DFT results

CsFeSe3V (space group #11) by DFT-r2SCAN → magnetic moment 0.3 μB per atom
Sc4C2Sb (space group Cmcm) by DFT-r2SCAN → magnetic moment 0.0 μB per atom
O6SbSr2Yb (space group #14) by DFT-r2SCAN → magnetic moment 0.1 μB per atom
Ag3F14Hf2 (space group #2) by DFT-r2SCAN → magnetic moment 0.0 μB per atom
CdK2Te4U (space group #10) by r2SCAN+rVV10 → magnetic moment 0.2 μB per atom
Co3Ge4Y2Zn (space group #115) by DFT-r2SCAN → magnetic moment 0.0 μB per atom
Ca2MoO6Ta (space group #11) by r2SCAN+U → magnetic moment 0.0 μB per atom
WICl3 (space group C2/c) by r2SCAN+U+rVV10 → magnetic moment 0.0 μB per atom
Ta2Te6Ti (space group #12) by r2SCAN+rVV10 → magnetic moment 0.0 μB per atom
Sr2CuO2I2 (space group I4/mmm) by r2SCAN+rVV10 → magnetic moment 0.0 μB per atom
La2MgSc (space group #123) by DFT-r2SCAN → magnetic moment 0.0 μB per atom
CrSSe (space group #160) by r2SCAN+rVV10 → magnetic moment 0.7 μB per atom